DFT results

Compound, Space group, Theory, Remark, ΔE vs. Pmc21 order [meV/atom]
CdMgS2, P3m1, DFT (LDA), doubtful: it includes the strain energy of another functional's geometry, 2.136